Formula & Symmetry & Method & Result \\
\hline
Ta$_3$Ir & Pm$\bar{3}$n, No. 223 & DFT (PBEsol) & crystal density 18.25 g/cc; E$_{compound}$ − E$_{competing}$ phases -116 meV per atom; DOS at the Fermi level 0.38 per eV per atom \\
BaPd$_4$AlSi$_2$ & P4/mmm, No. 123 & r2SCAN meta-GGA & net magnetic moment μ 0.00 μ_B/atom \\
SbAsI$_6$ & R3, No. 146 & r²SCAN+rVV10 & computed VBM–CBM gap 2.11 eV \\
CsLiB2C14 & P2/m & r2SCAN meta-GGA & crystal elongation from the Wulff construction 1.04; Wulff shape flatness 8.6; area fraction of the dominant facet family in the Wulff shape 81 %; area-averaged γ of the equilibrium crystal shape (ECS) 0.73 J m⁻²; particle sphericity from the Wulff construction 0.47 \\
Co$_4$Si$_3$P & R3, No. 146 & r2SCAN meta-GGA & shear elastic modulus 107 GPa; elastic modulus (E) 278 GPa \\
MgFeIr$_2$ & P4/mmm, No. 123 & r2SCAN meta-GGA & largest site-resolved magnetic moment 3.46 μB; magnetization 0.00 T; absolute spin polarisation at the Fermi level 0.00 %; E(lowest non-FM order) − E(FM) -30 meV per magnetic atom \\
CdBeSiTe$_4$ (110) surface & I$\bar{4}$, No. 82 & r²SCAN+rVV10 & surface energy γ 0.52 J m⁻² \\
Rb$_3$Rh$_2$I$_9$ (0001) surface & R3m, No. 160 & HSE06, as a correction to r²SCAN+rVV10 & HSE06 ionization potential 5.96 eV; electron affinity χ calculated with HSE06 4.22 eV \\